Calculated properties

| Compound | Symmetry | Theory | Electron band mass [m_0] |
|---|---|---|---|
| C6H6BIO2 | P-1 | r²SCAN+D3(BJ) | 1.76 |